{"formula": "Ru2FeGa intermetallic", "sg": "Fm-3m, no. 225", "xc": "r2SCAN+SOC", "orbital moments (spins along [1 1 −1], Fe) [μB]": 0.061, "orbital moments (spins along [1 −1 0], Ru) [μB]": 0.004}
{"formula": "Mn2CuGa4", "sg": "I4/mmm", "xc": "r2SCAN+SOC", "orbital moments (spins along c, Mn) [μB]": 0.012, "orbital moments (spins along a, Mn) [μB]": 0.014}
{"formula": "NbV2S6 (niobium vanadium sulfide)", "sg": "C2/m, no. 12", "xc": "r2SCAN+SOC", "orbital moments (spins along [0.14 0 1], Nb) [μB]": -0.004, "orbital moments (spins along [0.14 0 1], V) [μB]": -0.022}
{"formula": "Heusler Fe2MnGe", "xc": "r2SCAN+SOC", "orbital moments (spins along c, Fe) [μB]": 0.051, "orbital moments (spins along c, Mn) [μB]": 0.020, "orbital moments (spins along a, Fe) [μB]": 0.050, "orbital moments (spins along a, Mn) [μB]": 0.013}
{"formula": "NbMnGe", "sg": "I4/mmm", "xc": "r2SCAN+SOC", "orbital moments (spins along c, Mn) [μB]": 0.013, "orbital moments (spins along a, Mn) [μB]": 0.025}
{"formula": "Y2CoZn", "sg": "P4/mmm", "xc": "r2SCAN+SOC", "orbital moments (spins along c, Y) [μB]": -0.007, "orbital moments (spins along a, Y) [μB]": -0.006}
{"formula": "VMnAs (vanadium manganese arsenide)", "sg": "P4/nmm, no. 129", "xc": "r2SCAN+SOC", "orbital moments (spins along c, Mn) [μB]": 0.018, "orbital moments (spins along a, Mn) [μB]": 0.021}
{"formula": "Co2B (cobalt boride)", "sg": "I4/mcm, no. 140", "xc": "r2SCAN+SOC", "orbital moments (spins along c, Co) [μB]": 0.041, "orbital moments (spins along c, B) [μB]": -0.002, "orbital moments (spins along a, B) [μB]": -0.001}
{"formula": "LaYMn4Si4 (lanthanum yttrium manganese silicide)", "sg": "P4/mmm, no. 123", "xc": "r2SCAN+SOC", "orbital moments (spins along c, Mn) [μB]": 0.006, "orbital moments (spins along a, Mn) [μB]": 0.012}
{"formula": "CrZrTe4 (chromium zirconium telluride)", "sg": "P2/m, no. 10", "xc": "r2SCAN+SOC", "orbital moments (spins along [1 0 0.80], Cr) [μB]": 0.037, "orbital moments (spins along [1 0 0.80], Zr) [μB]": 0.008, "orbital moments (spins along b, Cr) [μB]": 0.037, "orbital moments (spins along b, Zr) [μB]": 0.012}
{"formula": "Fe2Co8Ni intermetallic", "sg": "C2/m, no. 12", "xc": "r2SCAN+SOC", "orbital moments (spins along [0.12 0 1], Fe) [μB]": 0.058, "orbital moments (spins along [0.12 0 1], Ni) [μB]": 0.044, "orbital moments (spins along b, Fe) [μB]": 0.058}
{"formula": "Mn2Pd9Ag intermetallic", "sg": "P4/mmm, no. 123", "xc": "r2SCAN+SOC", "orbital moments (spins along c, Mn) [μB]": 0.013, "orbital moments (spins along a, Mn) [μB]": 0.014}
{"formula": "V4MnNi15 intermetallic", "sg": "P4/mmm, no. 123", "xc": "r2SCAN+SOC", "orbital moments (spins along c, Mn) [μB]": 0.015, "orbital moments (spins along a, Mn) [μB]": 0.015}
{"formula": "Zr2FeRu intermetallic", "sg": "Fm-3m, no. 225", "xc": "r2SCAN+SOC", "orbital moments (spins along c, Fe) [μB]": 0.021, "orbital moments (spins along a, Fe) [μB]": 0.021}
{"formula": "La12Co6Al intermetallic", "sg": "Im-3, no. 204", "xc": "r2SCAN+SOC", "orbital moments (spins along c, La) [μB]": -0.012, "orbital moments (spins along a, La) [μB]": -0.007, "orbital moments (spins along a, Co) [μB]": 0.045}
{"formula": "MnTiO4 (manganese titanium oxide)", "sg": "P2/c, no. 13", "xc": "r2SCAN+SOC", "orbital moments (spins along b, Mn) [μB]": -0.015, "orbital moments (spins along c, Mn) [μB]": -0.014}